Compound	Space group	Functional	Remark	ΔH$_f$ [eV per atom]
Hf$_3$IrZr$_2$	R$\bar{3}$m	optB88-vdW	doubtful: it includes the strain energy of another functional's geometry	-0.37
HfZr2CN2	Imm2	PET-OMAD-S (machine-learned potential)	-	-1.69
GeSeSnTe	R3m	r2SCAN+SOC	-	-0.21
In4AlGaP2Sb4	P1	DFT (LDA)	-	-0.17
Cl$_4$MgNa$_2$	Cmmm	PBEsol+D3(BJ)	doubtful: it includes the strain energy of another functional's geometry	-1.96
CsPSr	P4/nmm	DFT (LDA)	-	-0.91
IrTi	Cmmm	hybrid DFT (HSE06)	-	-1.06
HfV2WO10	P4	r2SCAN+rVV10	-	-2.70
Sr2AuSi	Amm2	rev-vdW-DF2	-	-0.56
LaSTeTl	R3m	vdW-DF3-opt2	-	-1.38
BCLa$_4$Pd$_2$Zn$_2$	I4/mmm	DFT (r2SCAN)	-	-0.33
YZn$_5$	P6/mmm	hybrid DFT (HSE06)	-	-0.31
SrAl2Y	Fm-3m	TPSS	-	-0.16
CuSiZn	F$\bar{4}$3m	SCAN+rVV10	-	0.11
AlAu$_4$InSc$_6$	I4/mmm	AM05	-	-0.69
Ba$_2$CdH$_6$	P$\bar{3}$m1	TM	-	-0.41